Computed values

According to r2SCAN, interstitial fluorine (F_i) diffusion in zircon (ZrSiO4) (path: the lowest for long-range travel along one line, charge +1) (remark: a rival form or path lies close; not checked against measurements) has a migration energy E_m at ΔV/V_0 = -1.5% (hydrostatic) of 1.647 eV, a migration energy E_m at ΔV/V_0 = +1.5% (hydrostatic) of 1.761 eV, a migration energy at -2% biaxial strain in the (001) plane of 1.751 eV, a migration energy at +2% biaxial strain in the (001) plane of 1.647 eV, a minimum hopping barrier among orientations at ε = -1% under uniaxial stress σ ∥ [100] of 1.717 eV and a minimum hopping barrier among orientations at ε = +1% under uniaxial stress σ ∥ [100] of 1.695 eV.
At the r2SCAN level, germanium-vacancy-assisted migration of germanium-site zirconium in rutile GeO2 in P4_2/mnm (path: the lowest for long-range travel along one line, charge -4) (remark: a rival form or path lies close; not checked against measurements) shows a migration energy E_m at ΔV/V_0 = -1.5% (hydrostatic) of 3.260 eV, a migration energy E_m at ΔV/V_0 = +1.5% (hydrostatic) of 3.212 eV, a migration energy at -2% biaxial strain in the (001) plane of 2.973 eV, a migration energy at +2% biaxial strain in the (001) plane of 3.415 eV, a minimum hopping barrier among orientations at ε = -1% under uniaxial stress σ ∥ [100] of 3.159 eV and a minimum hopping barrier among orientations at ε = +1% under uniaxial stress σ ∥ [100] of 3.222 eV.